First-principles data

| Formula | System | Method | Remark | ΔE_rxn (separated reactants → adsorbed products) [eV] |
|---|---|---|---|---|
| amorphous HfO2 surface with an OH density of 6.7 nm⁻² | reaction InCp → In* + C5H5* (InCp = (cyclopentadienyl)indium), slab cell with a surface area of 1.19 nm² | HSE06-D3(BJ)//r²SCAN+rVV10 | not checked against measurements; one patch of a glass that a learned potential made | -0.54 |